compound & symmetry & method & V/N [Å³/atom] \\
\hline
Ge1 S6 Sr2 Zr1 & P-3m1 & DFT-PBE & 23.8 \\